Computed values

compound	space group	case	theory	shortest Ba–N bond length, q = +1 [Å]	Ba off-site displacement, q = +1 [Å]	shortest Ba–N bond length, q = 0 [Å]	Ba off-site displacement, q = 0 [Å]	shortest Ba–N bond length, q = -1 [Å]	Ba off-site displacement, q = -1 [Å]
YAl3N4	Cm	Ba on Al's site, an ordered alloy, on the 2a site with 4 N neighbours at a mean 1.96 Å	HSE	2.46	0.12	2.48	0.17	2.48	0.11